Computed values

crystal	space group	method	remark	energy of mixing from NiS6F2 and NiSe6F2 in the P-1 structure [meV/atom]
NiSe4S2F2	Cm	HSE06	doubtful: it includes the strain energy of another functional's geometry	20.64